First-principles data

Crystal	Symmetry	System	Method	Ionization energy [eV]
GaInAsSb	P222<sub>1</sub>, orthorhombic	(110) surface, d<sub>slab</sub> = 8.6 Å	PBEsol	4.7